* NbMoCr₂N₂ (No. 99), -1.5% biaxial strain in the (001) plane, other dimensions held: r²SCAN average DOS within approximately ±0.2 eV of the Fermi level 0.363 states/eV per atom, E(ε) − E(0) 13.65 meV atom⁻¹, average of the two in-plane principal stresses (tension taken as positive) -13.87 GPa
* CsBrF₆ (No. 166), +1.5% uniaxial strain along [0001]: HSE06 a 5.834 Å, lattice constant c 16.29 Å, theoretical density 3.391 g/cm^3, average nearest-neighbor distance 2.049 Å, minimum first-shell distance around Cs 3.346 Å, maximum distance from Cs to its first-shell neighbors 3.346 Å
* Pb3HfTi2O9 (Pm): WC theoretical band gap Eg 2.1 eV
* Y₂Cu₄Bi₅ (No. 139): PET-OMAD-S (machine-learned potential) elastic constant C11 106.3 GPa, elastic constant C12 50.34 GPa, elastic constant C13 56.90 GPa, elastic constant C33 86.38 GPa, elastic constant C44 -4.33 GPa
* BaVCl₆ (No. 148): PBEsol volume per atom 23 Å3/atom
* Bi2Al3P3S3 (Pmm2): N12 volume per atom 25 Å3/atom
* Hg₄SSe₂Te (No. 25): PET-OMAD-S (machine-learned potential) total-energy difference E − E(ordered P4̄m2) 1.093 meV atom⁻¹
* CaPbTe₂ (No. 123): SG4 theoretical band gap Eg 0.9 eV
* CrIr₇ (No. 225): LDA longitudinal wave speed cL in a polycrystal 5.779 km s⁻¹, aggregate shear-wave velocity VS 3.408 km s⁻¹, ΘD (elastic) 471.8 K
* BiO₂ (No. 15): optB88-vdW electron band mass 0.84 m_0
* FrCs₃H₄O₄ (No. 1), P1 order with 45% unlike pairs: HSE06 volume per atom 20 Å3/atom
* CaLaInSn (Amm2): r²SCAN average DOS within approximately ±0.2 eV of the Fermi level 0.540 states/eV per atom, average Fermi velocity 3.309 10⁵ m/s, Hill shear modulus 27.19 GPa, VRH-averaged elastic modulus E 68.45 GPa, Poisson's ratio (Hill) 0.259, longitudinal wave speed cL in a polycrystal 3.937 km s⁻¹